Computed values

HSE06 predicts that interstitial B in 4H-SiC (4H polytype, charge 0, spin 1/2, about Cs symmetry, nucleus: Si with 3 C at 1.86 to 1.89 Å and 1 B at 1.90 Å, 2.57 Å from the atom with the most spin) (remark: this charge is never the stable one; the isotropic part lacks core polarization) has an isotropic ²⁹Si hyperfine coupling a of -151 MHz and an axial ²⁹Si hyperfine coupling b (A∥ = a + 2b) of -12.7 MHz.
RPBE on r²SCAN geometries predicts that Ta-site Au in amorphous Ta50Si20N30 (averaged over sites) (remark: not checked against measurements; a learned potential made the glass) has a substitution energy (against bulk Au and bulk Ta) of 1.91 eV.
r2SCAN gives an unsupported (10-10) film with a thickness of 0.76 nm, made of TaN (P-6m2, no. 187) (6-atomic-layer slab, asymmetrically terminated, topmost layer Ta, 300 K, J ∥ [1-210]) (remark: not checked against measurements) a ballistic conductance per width (Fermi level shifted by -0.2 eV) of 6.00 G₀/nm, a ballistic conductance per width (Fermi level shifted by -0.1 eV) of 6.08 G₀/nm, a ballistic conductance per width (Fermi level shifted by +0.1 eV) of 6.71 G₀/nm and a ballistic conductance per width (Fermi level shifted by +0.2 eV) of 7.52 G₀/nm.
ωB97X-D3(BJ) gives the MoCl5·(CH3)3CNH2 adduct preceding gas-phase protolysis to Mo((CH3)3CNH)Cl4 and HCl (spin-1/2 state) a H-Cl distance (bond that the reaction forms) of 2.63 Å and a H-Cl Mayer bond order (bond that the reaction forms) of 0.00.
r²SCAN+rVV10 gives tris(dimethylamino)(methyl)silane adsorbed on a-Si3N4 with 4.3 NH2/nm² and 4.3 NH/nm² (slab cell with a surface area of 1.16 nm²) (remark: one patch of a glass that a learned potential made; the slab has a lower form) a change in the cell's dipole moment on adsorption (positive if its positive end points outward) of 0.02 e Å, a zero-point correction to the adsorption energy of 0.05 eV and a harmonic entropy of adsorption (250 °C, 1 bar) of -199 J/(mol K).
HSE06 on r²SCAN+rVV10 geometries gives Pbcn-phase HfO2 with La and Mo substituting 6.25% and 3.12% of the cations, respectively (zero pressure, one Hf29La2MoO64 SQS) (remark: not checked against measurements) a calculated band gap (counting any defect levels) of 3.62 eV.
r2SCAN predicts that an O atom (bonded to 2 In and 1 Ga; 2.76 Å from the defect) at interstitial H (charge -1; as H on metal; nearest metals In at 1.9 Å, In at 2.0 Å, In at 3.2 Å, In at 3.4 Å and In at 3.5 Å) in amorphous oxide of In and Ga in the atomic ratio 3:1 (remark: such values missed their lab check; a learned potential made the glass; usually not the lowest form at this charge) has a quadrupole coupling C_Q of ¹⁷O of 6.08 MHz and a field-gradient asymmetry η of 0.14.
harmonic transition-state theory on rev-vdW-DF2 gives the loss of one H atom from adsorbed HCO to the Ni(111) surface, leaving CO* and H* (remark: this method missed its lab check on barriers) a log10 of the forward rate constant in s⁻¹ (200 °C) of 11.3, a log10 of the forward rate constant in s⁻¹ (300 °C) of 11.7, a log10 of the forward rate constant in s⁻¹ (400 °C) of 11.9 and a log10 of the backward rate constant in s⁻¹ (300 °C, per site at unit coverages) of -0.4.
HSE06-D3(BJ)//r²SCAN+rVV10 gives the reaction Zn* + F* + H2O(g) → Zn(OH)* + HF(g) at a top Zn atom (originally bonded to 4 F and 1 O) on fluorinated hexagonal wurtzite (P6_3mc) ZnO(10-10) with 11.9 F/nm² (A = 1.34 nm² per surface cell) (remark: not checked against measurements; the surface is metastable, as it has a lower form) a reaction energy of the ligand's uptake of -0.02 eV.
r²SCAN + Boltzmann transport with a constant mean free path gives Na2CdPb (F-43m, no. 216) (r2SCAN lattice parameters and atomic positions) (remark: this method missed its lab check; the bands' parts of the mean Hall coefficient nearly cancel, so unequal scattering could change even its sign) an ordinary weak-field Hall coefficient at 295 K (negative if electron-like) of -18.7 ×10⁻¹⁰ m³/C.
PBEsol predicts that a single W adatom on Mo(110) with Ni in a quarter of its top layer (remark: not checked against measurements; the added element's arrangement is assumed) has a hopping diffusion barrier in the easiest direction of 1.310 eV and a barrier for exchange with a surface atom of 1.123 eV.
r²SCAN ΔSCF gives an In atom (neighbours O at 2.04, 2.07, 2.12, 2.15 and 2.18 Å; nearest metal In at 3.14 Å; 2.37 Å from the defect) at an O vacancy (charge +2; the missing O was bonded to 2 In and 1 Ga; nearest metals In at 2.4 Å, Ga at 2.6 Å, Ga at 2.8 Å, In at 3.0 Å and Ga at 3.2 Å) in non-crystalline In–Ga–Zn oxide with [In]:[Ga]:[Zn] = 1:2:1 (remark: not checked against measurements; a learned potential made the glass; without the cell's charged background, about 0.2 eV higher per unit of positive charge) a core-level In 3d binding-energy shift (relative to its element's mean in the defect-free film) of 0.00 eV.
r²SCAN+rVV10 predicts that wurtzite AlN with Mg on 16.7% of the cation sites and Zr on 16.7% of the cation sites ((0001) film at 0% biaxial strain, one quasi-random Al32Mg8Zr8N48 cell) has a mean Born effective charge of Al (perpendicular to c) of 2.62 e, a mean Born effective charge of Al (along c) of 2.74 e, a mean Born effective charge of Mg (perpendicular to c) of 1.84 e, a mean Born effective charge of Mg (along c) of 2.03 e, a mean Born effective charge of Zr (perpendicular to c) of 3.84 e and a mean Born effective charge of Zr (along c) of 4.20 e.
r2SCAN predicts that the chlorine-on-oxygen substitutional defect in amorphous indium-gallium-zinc oxide (In:Ga:Zn molar ratio of 5:1:6) (charge +1, as a chloride ion, with Cl bonded to Zn at 2.30 Å, Zn at 2.49 Å, In at 2.56 Å, Zn at 2.69 Å) (remark: a learned potential made the glass) has a highest harmonic wavenumber of the defect's atoms, with the host held of 296 cm-1 and a Bader charge of that Cl of -0.66 e.
rev-vdW-DF2 gives one Ti atom filling a single Mo vacancy 1.1 Å beneath the Si-terminated (112) facet of tetragonal-phase MoSi2 a height of Ti above the clean surface's top atoms of -1.02 Å, a displacement of Ti from the lattice site of 0.13 Å, a distance from Ti to the nearest Si of 2.51 Å, a Bader charge of Ti of 1.08 e and a largest displacement of a host atom of 0.16 Å.
HSE06 gives a Cr dopant on a W site in 2H-WSe2 (remark: this method missed its lab check on levels) an emission width at 300 K (hole capture at charge -1) of 0.18 eV.
ωB97M-V/SMD//B3LYP-D4 gives the third transition state in the aqueous cleavage of the Si-O bond of Si(OSiH3)(OH)2-OSiH3 (a cluster model of SiO2) by HF2⁻ with NH4⁺ (3 further explicit waters, etchant at 1 mol/L, its parts already together, associative path; at this point: Si-O breaks) a Si-O Wiberg bond order (bond to the leaving group) of 0.21, an intrinsic atomic orbital charge on the central Si of 1.94 e and an intrinsic atomic orbital charge on the leaving O of -0.87 e.
rev-vdW-DF2 gives adsorbed CH3N(CH3)CH2CHCH2 on Al-terminated θ-CuAl2(001) a zero-point energy change on adsorption of 0.04 eV, a net Bader charge on the adsorbate of -1.45 e, a work function change on adsorption (one adsorbate per 1.46 nm²) of -0.60 eV and a highest harmonic wavenumber of the adsorbate of 3035 cm-1.
RPBE//rev-vdW-DF2 predicts that dissociation of adsorbed SiH3F into SiH3* and F* on Si-terminated Mo3Si(110) (remark: not checked against measurements) has a reaction energy (each species adsorbed separately) of 0.28 eV.
r²SCAN with HSE06 band edges gives interstitial Ru in zinc-blende GaAs (F-43m) (remark: a lower state may be missing; a further charge may be stable) a lowest stable charge of 0.00 e.
r²SCAN with HSE06 band edges gives a Bi dopant on a Hf site in baddeleyite-type HfO2 (remark: a charge may not be stable; such peaks were too low in GaN; this method missed its lab check on levels) an emission peak if radiative (electron capture at charge 0) of 3.02 eV.
HSE06 predicts that an O vacancy (charge +1; the missing O was bonded to 3 Ga; nearest metals Ga at 1.7 Å, Ga at 1.9 Å, Ga at 2.5 Å, Ga at 3.0 Å and Ga at 3.5 Å) in am-Ga2O3 (remark: not checked against measurements; a learned potential made the glass) has an energy relative to the mean of the two neighbouring charge states (positive if this form is never stable) of 0.75 eV.
RPBE ΔSCF on r²SCAN+rVV10 geometries gives a surface Si atom (bonded to 3 Co and 3 Si, and to O of the adsorbate; 0.1 Å below the adsorbate-free surface's top heavy atom) beside reacted AlMe2(OiPr) (split into C4H10AlO (on Co and Si) and CH3 (on Si)) on bare CoSi2(111), ending in a Si-Co-Si trilayer (coverage 0.91 per nm²) (remark: its lab check passed, but had no case like this; other products may be lower) a core-level Si 2p3/2 binding energy (from the Fermi level, calibrated to one measured line) of 99.79 eV and a core-level Si 2p3/2 binding-energy shift (relative to the substrate's own line) of 0.30 eV.
CCSD(T)//PBE0-D3(BJ) gives the gas-phase reaction Cu(OiPr) → CuH + Me2CO (remark: not checked against measurements) an activation enthalpy at 298 K (one step) of 89.9 kJ/mol.